Computed values

LDA predicts that the (110) tetragonal ordered Sc0.5In0.5N surface [P4/mmm, no. 123] (9.1 Å film) (remark: doubtful: it includes the strain energy of another functional's geometry) has a surface formation energy of 1.21 J m-2. WC predicts that the (11-20) surface of Pb2SSe [P3m1] (10.1 Å film) (remark: doubtful: it includes the strain energy of another functional's geometry) has a surface formation energy of 0.14 J m-2. PBEsol gives the (110) TiO2-B surface (3.6 Å film) a surface formation energy of 0.59 J m-2. Measurements on TiO2 (rutile, P42/mnm) find a mean surface energy of 2.2 J/m² (surface enthalpy). PBEsol gives the (001) monoclinic ZrO2 surface [P21/c, no. 14] (7.8 Å film) a surface formation energy of 1.44 J m-2. In the lab, ZrO2 (monoclinic, P21/c) shows a mean surface energy of 3.4 J/m² (surface enthalpy, anhydrous surface, averaged over facets, calorimetry on nanoparticles). PBEsol gives the (110) tetragonal Hg2Mg surface [I4/mmm, no. 139] (11.1 Å film) (remark: doubtful: it includes the strain energy of another functional's geometry) a surface formation energy of 0.46 J m-2. LDA gives the (100) monoclinic ZnPtZr4 surface [C2/m, no. 12] (10.7 Å film) a surface formation energy of 2.23 J m-2. PBEsol gives the (100) monoclinic ordered Sc0.6In0.4N surface [C2/m, no. 12] (13.8 Å film) a surface formation energy of 2.46 J m-2. LDA predicts that the (110) surface of KF [Fm-3m] (20.6 Å film) (remark: doubtful: it includes the strain energy of another functional's geometry) has a surface formation energy of 0.55 J m-2.